Calculations on a top Ga atom (originally bonded to 5 F) carrying 3 tfac (the surface has 3 F fewer; tfac = trifluoroacetylacetonate) on fivefold-coordinated site on GaF₃(01-12) (surface area of 2.01 nm² per cell) with r2SCAN+rVV10 (remark: a state may be metastable) yield an atomic charge of Ga from Bader analysis of 2.23 e, a total Bader charge of the ligands of -1.98 e, a displacement of the Ga atom away from the surface of 1.58 Å, a minimum Ga-surface bond length of 1.90 Å and a number of surface bonds retained by the Ga atom of 3.